LaMgPd (P-62m) | PBEsol | mass density: 6.45 g/cm3 | formation energy ΔE$_{cp}$ relative to the most competing phases: -14 meV per atom | N(E$_{F}$): 0.72 per eV per atom
Ag$_{3}$SbS$_{4}$ (Pmn2$_{1}$) | HSEsol | formation energy: -0.2 eV per atom
Ni8Zn (P-1) | r2SCAN+rVV10 | maximum local magnetic moment: 0.72 Bohr magnetons | volume magnetization μ$_{0M}$: 0.61 T | magnitude of the spin polarization at the Fermi level: 70 % | magnetic energy difference ΔE = E$_{other}$ − E$_{FM}$ (lowest-energy other order): 27 meV per magnetic atom
BaSn3S4 (P21/m) | HSE06+D3 | cell volume per atom: 24 Å³/atom
Ga$_{7}$NiSi$_{8}$O$_{28}$ (P1) | PBE0 | formation energy: -2.4 eV per atom
yavapaiite-type BaGeP$_{2}$O$_{8}$ (C2/m) | r2SCAN | elongation of the equilibrium morphology: 1.07 | flatness of the Wulff polyhedron: 1.27 | proportion of the equilibrium particle surface occupied by the dominant facet type: 56 % | average surface energy of the equilibrium crystal shape: 0.77 J/m² | formation energy at a particle size of 5 nm: -2.476 eV per atom | sphericity of the Wulff shape: 0.877
Ga32Al15AsO72 (P3) | HSE06 | calculated electronic band gap: 3.3 eV
Al$_{2}$Tc (Fddd) | r2SCAN | maximum local magnetic moment: 0.68 Bohr magnetons | volume magnetization μ$_{0M}$: 0.21 T | magnitude of the spin polarization at the Fermi level: 18 % | magnetic energy difference ΔE = E$_{other}$ − E$_{FM}$ (lowest-energy other order): 12.8 meV per magnetic atom
ferroelectric Nb$_{2}$Bi$_{2}$PbO$_{9}$ | HSE06 | calculated electronic band gap: 3.7 eV; vs measured: optical gap = 2.88 eV
Ti16Ga8Ge16Si8H (Pmm2), no spin | r2SCAN | formation energy: -0.4 eV per atom
NbSe$_{2}$Cl$_{2}$ (P$\bar{1}$), substitutional Sn impurity at the Nb site | the study of a defect (r2SCAN+rVV10, against HSE06's band edges) | defect formation energy for a midgap Fermi level, minimized over the allowed atomic chemical potentials: 1.40 eV
AlCdSbTe (Pmn2$_{1}$) | r2SCAN+rVV10, harmonic | min ω$_{opt}$(Γ) (r2SCAN, < 0 if imaginary): 32 cm⁻¹ | highest Γ-point phonon frequency without LO-TO splitting (r2SCAN): 328 cm⁻¹ | ω$_{min}$ at cell-doubling q-points (r2SCAN, negative if imaginary): 22 cm⁻¹ | r²SCAN minimum phonon frequency (negative if imaginary, otherwise set to 0): 0 cm⁻¹ | highest r2SCAN phonon frequency: 329 cm⁻¹ | mean phonon wavenumber at the r²SCAN level: 150 cm⁻¹
Co$_{2}$Te$_{3}$O$_{8}$ (C2/c) | PBEsol | maximum local magnetic moment: 2.30 Bohr magnetons | volume magnetization μ$_{0M}$: 0.00 T | magnetic energy difference ΔE = E$_{other}$ − E$_{FM}$ (lowest-energy other order): -64 meV per magnetic atom
LiPbInO4 (P4322, tetragonal) | HSE06 | calculated direct gap E$_{g}$^dir: 2.79 eV
ZnPtMg (Cmcm) | r2SCAN | incompressibility: 102 GPa
TaSc$_{5}$C$_{4}$ (C2) | r2SCAN | incompressibility: 128 GPa
Ga$_{2}$Sr$_{3}$N$_{4}$ (Pnna) | HSE06 | calculated electronic band gap: 2.8 eV
Mo$_{2}$CeNaO$_{8}$ (I$\bar{4}$) | HSE06 | calculated direct gap E$_{g}$^dir: 2.78 eV
pyrochlore Ru$_{2}$Cd$_{2}$O$_{7}$, interstitial He atom | r2SCAN | binding energy for single-He insertion: -1.13 eV | relaxation volume Ω$_{rel}$ of an interstitial helium atom: 2.8 Å^3 | net spin moment change of the simulation cell after inserting one helium atom: 0.00 Bohr magnetons
BiZnPt (F$\bar{4}$3m), (331) face | r2SCAN | specific surface energy: 0.7 J/m²
CoSn (P6/mmm), (20-21) surface | r2SCAN | work function: 4.4 eV
Ag18PdN6Se5O18 (P3), no spin | r2SCAN | formation energy: 0.0 eV per atom
HfZrTc2 (Fm-3m) | r2SCAN | shear modulus μ: 75 GPa | modulus of elasticity in tension: 200 GPa
Sc2SeS2 (Immm) | r2SCAN | formation energy: -2.1 eV per atom